Computed values

Al2TaNbN4O2 [P1]
functional: HSE06@PBE
calculated band gap: 4.30 eV

ZrTe (zirconium telluride) [No. 187]
functional: SCAN
remark: doubtful: it includes the strain energy of another functional's geometry
formation energy from the elements: -1.02 eV/atom

ordered In0.5Ga0.5P [No. 156], biaxially strained by +2.4% in the (0001) plane
functional: PBEsol
strain energy per atom: 11.99 meV per atom
average in-plane stress (σxx + σyy)/2 (tensile > 0): 3.474 GPa

NiAs-type TiS
functional: PBEsol
formation energy from the elements: -1.60 eV/atom
measured: formation enthalpy = -271.96 kJ/mol (NiAs type, 298 K)

PbZnSeTe [R3m]
functional: PET-OMat-S (machine-learned potential)
remark: doubtful: this method may have relaxed the cell to another structure than the given one; without LO-TO splitting
ω_max(Γ): 163 1/cm

PtSeTe [No. 164], P-3m1 ordering, 25% unlike pairs
functional: r²SCAN+rVV10
DOS within ~0.4 eV of EF: 0.295 states/eV per atom

Na2PdC2 (sodium palladium carbide) [No. 164], under 2.5 GPa
functional: r2SCAN
relative change in volume ΔV/V0: -5.807 %

Cu3Co2Ni3 [P-4m2]
functional: PET-OMat-S (machine-learned potential)
shear modulus (VRH average): 73.03 GPa
Young's modulus E in the Hill approximation: 192.8 GPa
elastic constant C11: 229.7 GPa
elastic constant C12: 154.3 GPa
elastic constant C13: 150.4 GPa
elastic constant C33: 239.7 GPa